{"compound": "Al4 Ge2 Rh1 Y2(101) surface", "space_group": "I4/mmm", "system": "slab thickness = 8.1 Å", "method": "DFT (PBEsol)", "work function [eV]": 4.0}
{"compound": "Cd3 Mg1 S2 Se2(11-20) surface", "space_group": "R3m", "system": "slab thickness = 6.3 Å", "method": "AM05", "remark": "doubtful: it includes the strain energy of another functional's geometry", "surface energy [J/m²]": 0.4}